DFT results

- LiNbO3-type zinc metagermanate, biaxial ε$_∥$ = -1%, (0001) plane: DFT (PBEsol) strain along the (0001) plane normal 0.791 %
- rhombohedral As$_4$Ga$_5$P (space group R3m, #160), biaxial ε$_∥$ = +0.5%, (0001) plane: DFT (PBEsol) strain along the (0001) plane normal -0.231 %
- rhombohedral Co$_6$Nb$_7$ (space group R$\bar{3}$m, #166), biaxial ε$_∥$ = -2%, (0001) plane: DFT (PBEsol) strain along the (0001) plane normal 1.709 %
- TlGaSSe (space group P3m1), +1.5% biaxial strain in the (0001) plane: PBE+D3(BJ) strain along the (0001) plane normal -1.063 %
- GaAlN2 (space group P3m1), -0.5% biaxial strain in the (0001) plane: DFT (PBEsol) strain along the (0001) plane normal 0.254 %
- trigonal Al$_2$GaN$_4$Sc (space group P3m1, #156), biaxial ε$_∥$ = -1.5%, (0001) plane: DFT (PBEsol) strain along the (0001) plane normal 1.077 %
- MgZnSSe (space group P3m1), +2% biaxial strain in the (0001) plane: DFT (PBE) strain along the (0001) plane normal -1.361 %
- trigonal AlInSeTe (space group P3m1, #156), biaxial ε$_∥$ = +0.8%, (0001) plane: rev-vdW-DF2 strain along the (0001) plane normal -0.477 %
- hexagonal O$_6$TiY$_3$ (space group P$\bar{6}$2m, #189), biaxial ε$_∥$ = +0.75%, (0001) plane: DFT (r2SCAN) strain along the (0001) plane normal -0.551 %
- Co2NiSi6 (space group P-3m1), -1% biaxial strain in the (0001) plane: DFT (PBEsol) strain along the (0001) plane normal 0.751 %
- rhombohedral Cd$_2$S$_4$SeZn$_3$ (space group R3m, #160), biaxial ε$_∥$ = -2.4%, (0001) plane: DFT (PBEsol) strain along the (0001) plane normal 1.689 %
- trigonal HfS$_4$Ti (space group P$\bar{3}$m1, #164), biaxial ε$_∥$ = -1%, (0001) plane: r²SCAN+D3(BJ) strain along the (0001) plane normal 0.423 %